{"compound": "Ibam SiSe₂(110)/F4̄3m GaAs(100) stack, coincidence cell 2", "method": "r²SCAN+rVV10 with HSE06 band edges", "VBO (SiSe₂ − GaAs) [eV]": -2.37, "CBO (SiSe₂ − GaAs) [eV]": -1.02}